Computed values

[r2SCAN] Cu2WTe4 in I-42m, neutral Cu vacancy: ΔM_tot per vacancy = 0.00 Bohr magnetons
[r2SCAN] Y2TeSe2 in No. 166: crystal density = 4.83 g/cc, E_coh = 5.07 eV/atom